Computed values

HSE06 (relaxed in HSE06) + transition-state theory with r2SCAN prefactors run on an O vacancy in amorphous In-Ga-Zn oxide (In:Ga:Zn = 1:3:2), 168-atom sample no. 1 (remark: a learned potential made the glass; not checked against measurements; corrected for the glass's own relaxation) finished: log10 of the defect's diffusivity in cm²/s (at 100 °C, Fermi level at the conduction band minimum, with trapping at charge 0) = -23.0, log10 of the defect's diffusivity in cm²/s (at 200 °C, Fermi level at the conduction band minimum, with trapping at charge 0) = -18.4, log10 of the defect's diffusivity in cm²/s (at 300 °C, Fermi level at the conduction band minimum, with trapping at charge 0) = -15.5, log10 of the defect's diffusivity in cm²/s (at 400 °C, Fermi level at the conduction band minimum, with trapping at charge 0) = -13.5
hybrid DFT (HSE06) run on HfO2 (Pca21, no. 29), defect pair of a substitutional Ti impurity at the Hf site and a substitutional Si impurity at the Hf site, charge -3, spin 3/2, about C1 symmetry, nucleus: Ti with 7 O at 2.19 to 2.40 Å, part of the defect and with the most spin (remark: transition-metal guests' couplings missed their lab check; a state with opposed spins is lower; the ground state is unsure; much of the isotropic part may be the PAW potential's error; the electron may be partly the host's own; the orbital term is left out, and may be large) finished: isotropic ⁴⁷Ti hyperfine coupling a = 27.5 MHz
HSE06 ΔSCF on r2SCAN geometries run on amorphous gallium zinc oxide with an atomic Ga:Zn ratio of 1:5, undefected host, quenched structure no. 6 (remark: such values missed their lab check; a learned potential made the glass) finished: change in the mean binding-energy difference O 1s less Ga 2p (relative to crystalline β-Ga2O3) = -0.25 eV, change in the mean binding-energy difference O 1s less Zn 2p (relative to crystalline ZnO) = -0.41 eV
HSEsol run on ZrSiO4 (I41/amd), F on O's site next to Y on Zr's site, in its lowest form at each charge (remark: not checked against measurements) finished: relaxation volume (charge +1, Fermi level at the valence band top) = 8.7 Å³, relaxation volume (charge +1, Fermi level at the conduction band bottom) = 12.8 Å³
PBE0-D3(BJ)/SMD//B3LYP-D4 run on aqueous Si–Si hydrolysis of the silicon model cluster SiF3–SiH2F, 3 additional explicit water molecules, pure water, associative mechanism (remark: this method missed its lab check; the change with temperature is unreliable) finished: log10 of the Eyring rate per bond in s⁻¹ (80 °C, in pure water) = -0.7, log10 of the Eyring rate per bond in s⁻¹ (160 °C, in pure water) = 0.3
r2SCAN+rVV10 on r2SCAN geometries run on interstitially incorporated Zn in amorphous GeO2, charge state +2, averaged over cells (remark: not checked against measurements; a learned potential made the glass) finished: barrier to migrate 10 Å from its lowest site = 1.38 eV
transition-state theory on HSE06//r2SCAN+rVV10 with r2SCAN+rVV10's prefactor run on isolated Na adatom on the clean p(2×2) buckled-dimer Si(100) surface (remark: the same calculation in r2SCAN+rVV10 missed its lab check on barriers; probably depends on the cell's size; the prefactor is assumed, and may be tenfold off; only a scale, as the barrier is under 3 kT) finished: rate per path of hopping in the easiest direction (400 °C) = 7e+10 s⁻¹
ωB97M-V/SMD//B3LYP-D4 run on first transition state in the aqueous cleavage of the Si-O bond of Si(CH3)F2-OSiH3 (a cluster model of a low-k organosilicate) by acid hydrolysis with H3O⁺, 3 further explicit waters, etchant at 1 mol/L, associative path; at this point: Si-O forms finished: Si-O Wiberg bond order (bond to the leaving group) = 0.70, intrinsic atomic orbital charge on the central Si = 1.90 e, intrinsic atomic orbital charge on the leaving O = -0.99 e, Si-O Wiberg bond order (forming bond) = 0.19
HSE06 on r2SCAN geometries run on extra W atom in ordinary-density amorphous SiO2 built by bond switching, midgap Fermi level (remark: not checked against measurements; the glass is a bond-switching model; no lower charge was tried) finished: most stable charge state = 1 e
harmonic transition-state theory on RPBE//rev-vdW-DF2 run on the reaction AlClF* → AlF* + Cl* on Al-terminated NiAl(100) finished: log10 of the forward rate constant in s⁻¹ (200 °C) = 9.9, log10 of the forward rate constant in s⁻¹ (300 °C) = 10.4, log10 of the forward rate constant in s⁻¹ (400 °C) = 10.8, log10 of the backward rate constant in s⁻¹ (300 °C, per site at unit coverages) = 6.4
RPBE run on Mn at the coincidence interface of Ir(111) with TiN(001), one solute atom per 1.02 nm², matched at 16:11 surface cells, rotated by 4.3°, TiN strained by 3.6% and 0.3% (remark: the same calculation in r2SCAN missed its lab check; an idealized interface, with no sites tried inside the TiN) finished: Rice-Wang change in the work of separation per solute atom (negative if embrittling) (solute on the Ir fracture surface) = -0.14 eV
r2SCAN+rVV10 run on hafnium-doped wurtzite Al0.75Sc0.25N (6.25% of the cation sites) with 2.08% compensating cation vacancies, (0001) thin film, +1% epitaxial strain, one Al32Sc12Hf3N48 SQS supercell, lowest unconstrained path found for ferroelectric switching of 48 f.u. (remark: not checked against measurements) finished: switching barrier = 42.1 meV per formula unit
PBEsol + non-self-consistent spin-orbit coupling on rescaled r2SCAN geometries run on Re (P63/mmc, no. 194) finished: bulk density of states at the Fermi level = 0.667 states/(eV atom)
LAK on r2SCAN geometries run on amorphous Ga-Zn oxide (Ga:Zn = 5:1), Ga atom (bonded to 5 O; 2.74 Å from the defect) at an O vacancy holding one H (charge +1; as H on metal; the missing O was bonded to 3 Ga; nearest metals Ga at 1.7 Å, Ga at 2.7 Å, Ga at 2.8 Å, Ga at 3.1 Å and Ga at 3.4 Å) (remark: such values missed their lab check; a learned potential made the glass; the sign means little, as η is near 1) finished: quadrupole coupling C_Q of ⁷¹Ga = 31.6 MHz
HSE06 on r2SCAN geometries run on amorphous Ga-Zn oxide (Ga:Zn = 1:2), Ga atom (bonded to 4 O; 3.30 Å from the defect) at interstitial H (charge -1; as a hydroxyl; nearest metals Ga at 2.5 Å, Zn at 2.6 Å, Ga at 2.7 Å, Zn at 2.7 Å and Zn at 2.7 Å) (remark: such values missed their lab check; a learned potential made the glass; metals trap two of the electrons, and in HSE06 such forms are almost never as stable as charge +1) finished: quadrupole coupling C_Q of ⁷¹Ga = 17.6 MHz
r2SCAN-D4//ωB97X-D3(BJ) run on gaseous YCl2(OSiMe3), name: dichloro(trimethylsiloxo)yttrium (remark: not checked against measurements) finished: vertical ionization energy = 9.41 eV, adiabatic ionization energy = 8.86 eV, vertical electron affinity = 1.16 eV, adiabatic electron affinity = 1.27 eV, anion vertical detachment energy = 1.50 eV
r2SCAN molecular dynamics run on AlAs (F-43m, no. 216), recoiling Al atom, struck atom bonded to 4 As, 22.6 eV transferred, single event, 144 atoms per cell, 0 K, initial momentum along [-1 -0.72 0.65], 11° off the direction to a bonded atom, As lying 2.4 Å downrange at a lateral offset of 0.5 Å finished: potential energy over the perfect crystal's (at 3.56 fs) = 1.56 eV, potential energy over the perfect crystal's (at 5.43 fs) = 4.41 eV, potential energy over the perfect crystal's (at 7.48 fs) = 9.63 eV, potential energy over the perfect crystal's (at 11.64 fs) = 15.72 eV, potential energy over the perfect crystal's (at 17 fs) = 4.54 eV, potential energy over the perfect crystal's (at 25.15 fs) = 4.91 eV
DFT (r2SCAN) run on interfacial Ru at coincident Rh(111)/w-AlN(000-1) (N-terminated), area per solute 0.75 nm², supercell with 4:3 surface cells, rotation angle 30°, in-plane strains in AlN of -0.1% and -0.1% (remark: not checked against measurements; an idealized interface, with no sites tried inside the AlN) finished: free-surface segregation energy from a substitutional site in bulk Rh (negative if bound) (solute on the Rh fracture surface) = -0.10 eV
r2SCAN ΔSCF on r2SCAN+rVV10 geometries run on (101) face of alpha-cristobalite SiO2 carrying 4.9 hydroxyls per square nanometre as single silanols, Ta atom (in a molecule with no bond to the surface; bonded to 5 N) of intact adsorbed Ta(NMe2)5, adsorbed at an areal density of 0.61/nm² (remark: not checked against measurements; at best metastable, as a reacted form is lower; less sure for a transition metal in a compound) finished: core-level Ta 4f7/2 binding-energy shift (relative to Ta bonded to 5 N in gaseous Ta(NMe2)5) = 0.05 eV, initial-state part of the Ta 4f7/2 shift (relative to Ta bonded to 5 N in gaseous Ta(NMe2)5) = 0.58 eV, final-state (screening) part of the Ta 4f7/2 shift (relative to Ta bonded to 5 N in gaseous Ta(NMe2)5) = -0.53 eV
harmonic transition-state theory on optB88-vdW//rev-vdW-DF2 run on decomposition of surface-bound MoO2I2 to surface-bound MoO2I and I on Mo(110) with 10.7 coadsorbed CO per nm², periodic surface cell of 1.12 square nanometres (remark: the same calculation in rev-vdW-DF2 missed its lab check on clean surfaces' barriers; the layer rearranges into a higher form than its reference, and a lower one may exist; the barrier may be too high, as the path starts above the reactants' lowest state; the saddle has no imaginary mode on a rigid slab; may be too fast, as any rise to the separated fragments isn't counted) finished: log10 of the forward rate constant in s⁻¹ (200 °C) = -0.9, log10 of the forward rate constant in s⁻¹ (300 °C) = 1.4, log10 of the forward rate constant in s⁻¹ (400 °C) = 3.0
harmonic transition-state theory on r2SCAN+rVV10//rev-vdW-DF2 run on CH3OH* → CH3O* + H* on acac-precovered Ir(111) (3.1 acac/nm²), 1.61 nm² cell, acac: acetylacetonate (remark: the same calculation in rev-vdW-DF2 missed its lab check on clean surfaces' barriers; the layer has a lower arrangement that the search missed; the layer rearranges into a higher form than its reference, and a lower one may exist; the search may have missed a lower arrangement of the layer) finished: log10 of the forward rate constant in s⁻¹ (200 °C) = 4.6, log10 of the forward rate constant in s⁻¹ (300 °C) = 5.8, log10 of the forward rate constant in s⁻¹ (400 °C) = 6.6, log10 of the reaction probability per collision from the gas (300 °C, if the layer doesn't block it) = -5.8
optB88-vdW on rev-vdW-DF2 geometries run on (111) face of bare platinum, ordered monolayer of the phosphonic acid C18H39O3P (R-PO(OH)2 → RPO3H* + ½ H2, R = octadecyl), packing density 3.75 molecules/nm², 1 per supercell (remark: not checked against measurements; noisy by about 0.05 eV) finished: work function of the uncoated surface = 6.00 eV
HSE06 ΔSCF on r2SCAN+rVV10 geometries run on hydroxylated α-Al2O3(0001), with 15.3 bridging OH per nm², C atom (in a molecule with no bond to the surface; bonded to 2 H and 2 C) of intact adsorbed (2,4-dimethylpentadienyl)(ethylcyclopentadienyl)ruthenium, coverage 0.73 per nm² (remark: not checked against measurements) finished: core-level C 1s binding-energy shift (relative to C bonded to 2 H and 2 C in gaseous Ru(EtCp)(dmpd)) = -0.77 eV
DD-PBE0 on HSE06 geometries run on 4H-SiC, Rh interstitial defect, 4H polytype, charge 0, spin 1/2, about C1 symmetry, nucleus: Si with 3 C at 1.84 to 1.99 Å and 1 Rh at 2.14 Å, 2.66 Å from the atom with the most spin finished: net spin on the atom (in its Voronoi cell) = 0.026 electrons